Computed values

HfCrNO in R3m was studied in LAK, where its theoretical bandgap energy equals 0.0 eV.